DFT results

- Li4CS6O (P31m): GGA-PBE cell volume per atom 16 Å^3/atom
- TaTiNb2Cu4 (P4mm), at 8 GPa: r²SCAN DOS within ~0.2 eV of E$_F$ 0.684 states/eV per atom
- Ni$_3$Cu$_3$Sn$_2$ (Pm, no. 6), -3% [100] uniaxial strain, lateral dimensions fixed: GGA-PBE DOS within ~0.2 eV of E$_F$ 0.472 states/eV per atom, strain energy per atom 7.803 meV atom⁻¹, σ (uniaxial, tension positive) -6.288 GPa
- Ba$_2$TiSi$_2$O$_8$ (P4bm, no. 100), (001) plane strained biaxially by +3%: r²SCAN hole effective mass m$_h$* harmonically averaged over directions 2.637 m_0, strain energy per atom 18.27 meV atom⁻¹, avg. in-plane stress (+ = tension) 6.773 GPa